{"compound": "rhombohedral ZrScP₂", "space_group": "R3̄m, no. 166", "system": "Zr-site Ta (Ta_Zr), 1 in 7", "method": "r2SCAN", "ΔE_sub [eV]": 1.99}
{"compound": "tetragonal RuTa₂", "space_group": "I4/mmm, no. 139", "system": "(001) surface plane, 9.7 Å film", "method": "HISS+SOC", "calculated band gap [eV]": 0.00}
{"compound": "tetragonal RhNb₅Ta₄", "space_group": "P4/mmm, no. 123", "system": "(101) surface plane, 9.6 Å film", "method": "HSE06", "remark": "doubtful: it includes the strain energy of another functional's geometry", "surface energy γ [J/m^2]": 2.67}
{"compound": "germanium monoxide", "system": "freestanding sheet", "method": "r2SCAN", "electron affinity χ [eV]": 2.86}
{"compound": "hexagonal Mo₃WS₄Te₄", "space_group": "P6̄m2, no. 187", "method": "r²SCAN+rVV10", "length of lattice vector a [Å]": 3.338, "c [Å]": 26.75}
{"compound": "cubic InCu₂Mg", "space_group": "Fm3̄m, no. 225", "system": "(110) surface plane, 8.9 Å film", "method": "PET-OMat-S (machine-learned potential)", "surface energy γ [J/m^2]": 0.80}
{"compound": "β-sodium disulfide", "method": "HSE06", "hole effective mass (harmonic mean over directions) [mₑ]": 1.056}
{"compound": "CoAgAl2", "space_group": "P-3m1", "method": "r2SCAN", "length of lattice vector a [Å]": 2.827, "c [Å]": 8.215, "mass density [g/cc]": 6.448, "average nearest-neighbor distance [Å]": 2.537, "shortest interatomic distance [Å]": 2.447}
{"compound": "In4PAs3", "space_group": "Pmn21", "system": "(100) surface, 6.4 Å film", "method": "r2SCAN", "E_vac − E_VBM [eV]": 5.19}
{"compound": "monoclinic Ru₃Sr₂O₈", "space_group": "C2/m, no. 12", "method": "AM05", "net spin moment [Bohr magnetons per atom]": 0.09}
{"compound": "CsCl-type iron monoaluminide", "system": "Fe-site Au (Au_Fe), 1 in 16", "method": "r2SCAN", "remark": "doubtful: the cells may be in different spin or electronic states, so their differences needn't come from the stated change", "ΔE_sub [eV]": -1.48}
{"compound": "orthorhombic Al₂Ga₂PAs₃", "space_group": "Pmm2, no. 25", "system": "neutral H interstitial (Hᵢ), 32-atom cell", "method": "HSE06", "remark": "doubtful", "net magnetic moment of the simulation cell (spin only) [μB]": 0.500, "maximum site-projected spin moment [μB]": 0.049}
{"compound": "orthorhombic Y₂S₂Se", "space_group": "Immm, no. 71", "system": "S-site P (P_S), 1 in 14", "method": "N12", "remark": "doubtful: it includes the strain energy of another functional's geometry", "ΔE_sub [eV]": 3.21}
{"compound": "monoclinic Cd₂MgS₂Se", "space_group": "Cm, no. 8", "method": "DD-r²SCANH", "calculated maximum bandgap in the neighbourhood of the Fermi energy [eV]": 3.096, "calculated energy separation between the highest filled and lowest empty states [eV]": 3.096}
{"compound": "rhombohedral ZnCd₂MgTe₄", "space_group": "R3m, no. 160", "system": "Te-site Sb (Sb_Te) (next to 1 Cd and 3 Zn), 1 in 16", "method": "LDA", "remark": "doubtful: it includes the strain energy of another functional's geometry", "ΔE_sub [eV]": 1.45}
{"compound": "SrMg5In2", "space_group": "Immm", "system": "Al substituting for In, 1 in 6", "method": "HISS", "electronic density of states near the Fermi level (within about 0.4 eV) [states/eV per atom]": 0.319}